According to r²SCAN, the (103) surface plane of tetragonal Mn2FeAl3 (P4/mmm, no. 123) (remark: on (103), next to Mn) has an activation barrier Ea for NH3(ads) dissociation calculated with the r2SCAN functional of 1.24 eV, a kinetic barrier to dissociative adsorption of NH3 gas with the r2SCAN meta-GGA of 0.62 eV and a r2SCAN transition-state energy for NH3 dissociation of 0.621 eV.
At the r²SCAN level, the (131) surface plane of monoclinic TaNb5C6 (C2/m, no. 12) (remark: on (131), N next to Ta, H to C and Ta) shows an activation barrier Ea for NH3(ads) dissociation calculated with the r2SCAN functional of 1.20 eV, a kinetic barrier to dissociative adsorption of NH3 gas with the r2SCAN meta-GGA of 0.29 eV and a r2SCAN transition-state energy for NH3 dissociation of 0.287 eV.
According to r²SCAN, the (111) surface plane of CrB-type NbB (remark: on (111), next to Nb) has an activation barrier Ea for NH3(ads) dissociation calculated with the r2SCAN functional of 0.92 eV and a r2SCAN transition-state energy for NH3 dissociation of -0.307 eV.
According to r²SCAN, the (110) surface of CoAsS (Pmn21) (remark: on (110), N next to Co, H to As) has an activation barrier Ea for NH3(ads) dissociation calculated with the r2SCAN functional of 1.48 eV, a kinetic barrier to dissociative adsorption of NH3 gas with the r2SCAN meta-GGA of 0.39 eV, a DFT-r2SCAN energy of side-by-side NH3 dissociation products of 0.34 eV and a r2SCAN transition-state energy for NH3 dissociation of 0.387 eV.
According to r²SCAN, the (10-10) surface of Cu2InGaO4 (P-3m1) (remark: on (10−10), N next to Ga, H to O) has an activation barrier Ea for NH3(ads) dissociation calculated with the r2SCAN functional of 0.67 eV, a DFT-r2SCAN energy of side-by-side NH3 dissociation products of -0.42 eV and a r2SCAN transition-state energy for NH3 dissociation of -0.365 eV.
According to r²SCAN, the (100) surface plane of cubic Ca3MgO (Pm-3m, no. 221) (remark: on the Ca2O side of (100), N next to Ca, H to Ca and O) has an activation barrier Ea for NH3(ads) dissociation calculated with the r2SCAN functional of 0.56 eV and a r2SCAN transition-state energy for NH3 dissociation of -0.057 eV.
According to r²SCAN, the (111) surface plane of tetragonal MgZrGa2 (P4/mmm, no. 123) (remark: on (111), N next to Mg and Zr, H to Ga and Zr) has an activation barrier Ea for NH3(ads) dissociation calculated with the r2SCAN functional of 0.91 eV, a kinetic barrier to dissociative adsorption of NH3 gas with the r2SCAN meta-GGA of 0.04 eV, a DFT-r2SCAN energy of side-by-side NH3 dissociation products of -1.37 eV and a r2SCAN transition-state energy for NH3 dissociation of 0.038 eV.
At the r²SCAN level, the (010) surface of CaNiAl4 (Cmcm) (remark: on (010), next to Al) shows an activation barrier Ea for NH3(ads) dissociation calculated with the r2SCAN functional of 0.65 eV and a r2SCAN transition-state energy for NH3 dissociation of -0.209 eV.
According to r²SCAN, the (001) surface of Y4P3S (I4/mmm) (remark: on the YP side of (001), N next to Y, H to P and Y) has an activation barrier Ea for NH3(ads) dissociation calculated with the r2SCAN functional of 1.32 eV, a kinetic barrier to dissociative adsorption of NH3 gas with the r2SCAN meta-GGA of 0.42 eV, a DFT-r2SCAN energy of side-by-side NH3 dissociation products of 0.40 eV and a r2SCAN transition-state energy for NH3 dissociation of 0.424 eV.
According to r²SCAN, the (10-14) surface of Y2AsS (R-3m) (remark: on (10−14), N next to Y, H to As and Y) has an activation barrier Ea for NH3(ads) dissociation calculated with the r2SCAN functional of 1.49 eV, a kinetic barrier to dissociative adsorption of NH3 gas with the r2SCAN meta-GGA of 0.56 eV and a r2SCAN transition-state energy for NH3 dissociation of 0.557 eV.
According to r²SCAN, the (110) surface of Er2CuAl (Fm-3m) (remark: on (110), N next to Er, H to Cu and Er) has an activation barrier Ea for NH3(ads) dissociation calculated with the r2SCAN functional of 0.63 eV, a r2SCAN transition-state energy for NH3 dissociation of -0.392 eV and a DFT-r2SCAN energy of side-by-side NH3 dissociation products of -1.96 eV.
At the r²SCAN level, the (10-10) surface plane of hexagonal Sc4AsTe3 (P6_3/mmc, no. 194) (remark: on (10−10), next to Sc) shows an activation barrier Ea for NH3(ads) dissociation calculated with the r2SCAN functional of 1.12 eV, a r2SCAN transition-state energy for NH3 dissociation of -0.046 eV and a DFT-r2SCAN energy of side-by-side NH3 dissociation products of -1.33 eV.
At the r²SCAN level, the (001) surface of Re2FeSi (Imm2) (remark: on the ReFe side of (001), N next to Re, H to Fe and Re) shows an activation barrier Ea for NH3(ads) dissociation calculated with the r2SCAN functional of 1.07 eV and a r2SCAN transition-state energy for NH3 dissociation of -0.024 eV.
According to r²SCAN, the (102) surface plane of tetragonal MnCuAl2 (P4/mmm, no. 123) (remark: on (102), N next to Al, H to Mn) has an activation barrier Ea for NH3(ads) dissociation calculated with the r2SCAN functional of 1.08 eV, a kinetic barrier to dissociative adsorption of NH3 gas with the r2SCAN meta-GGA of 0.45 eV and a r2SCAN transition-state energy for NH3 dissociation of 0.446 eV.
At the r²SCAN level, the (010) surface plane of orthorhombic MgCoSi2 (Cmcm, no. 63) (remark: on (010), N next to Mg, H to Si) shows an activation barrier Ea for NH3(ads) dissociation calculated with the r2SCAN functional of 0.98 eV and a r2SCAN transition-state energy for NH3 dissociation of -0.174 eV.
At the r²SCAN level, the (10-12) surface plane of trigonal LaMgNi2Si2 (P-3m1, no. 164) (remark: on (10−12), nearest to La and Si) shows an activation barrier Ea for NH3(ads) dissociation calculated with the r2SCAN functional of 1.10 eV, a kinetic barrier to dissociative adsorption of NH3 gas with the r2SCAN meta-GGA of 0.19 eV, a DFT-r2SCAN energy of side-by-side NH3 dissociation products of -0.80 eV and a r2SCAN transition-state energy for NH3 dissociation of 0.186 eV.